Calculated properties

We ran r2SCAN on r2SCAN+rVV10 geometries on an O atom (bonded to W) of intact adsorbed WOF4 on low-cristobalite SiO2 (101) facet terminated by single silanols at 4.9/nm² (coverage 0.61 per nm²) and found that its ground-state Bader charge of O is -0.77 e, its QTAIM charge of O in the presence of the core hole, including the hole's charge is -0.46 e and its gain in QTAIM electron population of the adsorbate due to the core hole (exaggerates the charge transfer) is 0.11. When an O atom (bonded to 3 In and 1 Ga; 3.05 Å from the defect) at interstitial H (charge -1; as H on metal; nearest metals Ga at 1.6 Å, In at 2.5 Å, Ga at 3.0 Å, Ga at 3.2 Å and Ga at 3.5 Å) in amorphous indium gallium oxide with an atomic In:Ga ratio of 1:5 is calculated with HSE06 on r2SCAN geometries (remark: such values missed their lab check; a learned potential made the glass; usually not the lowest form at this charge), the ¹⁷O quadrupolar coupling constant C_Q is 2.53 MHz. We ran DFT (r2SCAN) on an O atom (bonded to 1 Ga and 2 Zn; 3.45 Å from the defect) at an O vacancy (charge +2; the missing O was bonded to 1 Ga and 2 Zn; nearest metals Zn at 2.3 Å, Ga at 2.3 Å, Ga at 3.0 Å, Zn at 3.2 Å and Ga at 3.8 Å) in amorphous InGaZnO4 with a low mass density of 5.53 g cm⁻³ (remark: such values missed their lab check; a learned potential made the glass; includes a lasting rearrangement of the glass; the sign means little, as η is near 1) and found that its ¹⁷O quadrupolar coupling constant C_Q is -5.36 MHz and its quadrupolar asymmetry is 0.91. When the etch step PF3(g) → F (on 1 Al) + PF2 (on 1 Al and 1 O) (PF3 breaking its P-F bond) on bare α-Al2O3(0001) slab (1.37 nm² cell) is calculated with r2SCAN+rVV10 (remark: not checked against measurements), the reaction barrier measured from the adsorbed initial state is 0.30 eV, the relative TS energy (separated reactants = 0) is -0.53 eV and the back-reaction barrier is 1.54 eV.